DFT results

transformation of H₃PO₄ plus GeH₃(OH) into H₂O plus P(O)(OH)₂(OGeH₃) under aqueous conditions, undissociated solutes at 1 mol L⁻¹ in pure water, no explicit solvent molecules
functional: LC-ωPBE-D3(BJ)/SMD//B3LYP-D4
remark: checked against only a few measurements
free energy of reaction ΔGr (T = 25 °C): -13.6 kJ/mol

transformation of HF plus In(OH)₂(AsH₂)(H₂O) into AsH₃ plus InF(OH)₂(H₂O) under aqueous conditions, undissociated solutes at 1 mol L⁻¹ in pure water, no explicit solvent molecules
functional: LC-ωPBE-D3(BJ)/SMD//B3LYP-D4
remark: checked against only a few measurements; the continuum hydrates HF too weakly
free energy of reaction ΔGr (T = 25 °C): -8.7 kJ/mol

conversion of Y(OH)₂(OHf(OH)₃)(H₂O) into HfCl(OH)₃ and Y(OH)₃(H₂O) by reaction with HCl in water, undissociated solutes at 1 mol L⁻¹ in pure water, no explicit solvent molecules
functional: LC-ωPBE-D3(BJ)/SMD//B3LYP-D4
remark: checked against only a few measurements
free energy of reaction ΔGr (T = 25 °C): -29.5 kJ/mol

H₂O₂ + Hf(OH)₃(OAl(OH)₂(H₂O)) → Hf(OH)₃(OOH) + Al(OH)₃(H₂O) (in water), undissociated solutes at 1 mol L⁻¹ in pure water, no explicit solvent molecules
functional: ωB97M-V/SMD//B3LYP-D4
remark: checked against only a few measurements
free energy of reaction ΔGr (T = 25 °C): 10.3 kJ/mol
Eel(products) − Eel(reactants): 26.8 kJ/mol

transformation of CH₃C(O)OOH plus GeH₂(OH)(SiH₃) into CH₃COOH plus GeH(OH)₂(SiH₃) under aqueous conditions, undissociated solutes at 1 mol L⁻¹ in pure water, no explicit solvent molecules
functional: PBE0-D3(BJ)/SMD//B3LYP-D4
remark: checked against only a few measurements
free energy of reaction ΔGr (T = 25 °C): -370.8 kJ/mol

aqueous reaction H3PO4 + In(OH)2(NHIn(OH)2(H2O))(H2O) → P(O)(OH)2(OIn(OH)2(H2O)) + In(OH)2(NH2)(H2O), undissociated solutes at 1 mol L⁻¹ in pure water, no explicit solvent molecules
functional: ωB97M-V/SMD//B3LYP-D4
remark: checked against only a few measurements
free energy of reaction ΔGr (T = 25 °C): -49.7 kJ/mol
Eel(products) − Eel(reactants): -44.4 kJ/mol

HCl + Zr(OH)₃(OSi(OH)₃) → Si(OH)₄ + ZrCl(OH)₃ (in water), undissociated solutes at 1 mol L⁻¹ in pure water, no explicit solvent molecules
functional: ωB97M-V/SMD//B3LYP-D4
remark: checked against only a few measurements
free energy of reaction ΔGr (T = 25 °C): -28.1 kJ/mol
Eel(products) − Eel(reactants): -29.2 kJ/mol

transformation of SiF₂(SiH₃)₂ plus H₂O₂ into SiF₂(OOH)(SiH₃) plus SiH₄ under aqueous conditions, undissociated solutes at 1 mol L⁻¹ in pure water, no explicit solvent molecules
functional: ωB97M-V/C-PCM//B3LYP-D4
remark: checked against only a few measurements
free energy of reaction ΔGr (T = 25 °C): -105.2 kJ/mol

reaction between H₂SO₄ and SiF(OH)₂(OSiH₃) in aqueous solution giving SiF(OH)₂(OS(O)₂(OH)) and SiH₃(OH), undissociated solutes at 1 mol L⁻¹ in pure water, no explicit solvent molecules
functional: r²SCAN-D4/SMD//B3LYP-D4
remark: checked against only a few measurements
free energy of reaction ΔGr (T = 25 °C): 28.7 kJ/mol

the aqueous reaction H3PO4 + SiF2(OH)(OSiF3) → SiF3(OP(O)(OH)2) + SiF2(OH)2, undissociated molecules at 1 mol/L in pure water, no explicit solvent
functional: r²SCAN-D4/SMD//B3LYP-D4
remark: checked against only a few measurements
free energy of reaction ΔGr (T = 25 °C): 14.2 kJ/mol

the aqueous reaction HF + Al(OH)2(OAlF2(H2O))(H2O) → AlF3(H2O) + Al(OH)3(H2O), undissociated molecules at 1 mol/L in pure water, no explicit solvent
functional: ωB97M-V/C-PCM//B3LYP-D4
remark: checked against only a few measurements
free energy of reaction ΔGr (T = 25 °C): -3.6 kJ/mol

solution-phase reaction Sn(OH)₃(OSn(OH)₃) + CH₃COOH = Sn(OH)₃(OC(O)(CH₃)) + Sn(OH)₄ (as written, in water), undissociated solutes at 1 mol L⁻¹ in pure water, no explicit solvent molecules
functional: r²SCAN-D4/SMD//B3LYP-D4
remark: checked against only a few measurements
free energy of reaction ΔGr (T = 25 °C): 12.4 kJ/mol